DFT results

According to PBEsol, the band of the antisymmetric C-H stretch of CH3 bonded to Si (6 modes per cell) at the reacting site before the step O-SiMe3* + GaMe3 → O-GaMe2* + SiMe4 (earlier: SiMe3(NMe2) binds at O-H and loses NMe2 as HNMe2) on low-cristobalite SiO₂(101) (single-silanol coverage: 4.9 nm⁻²) (1.6 nm² cell) (remark: not checked against measurements) has an infrared intensity (per cell, field normal to the surface) of 7.7 km/mol.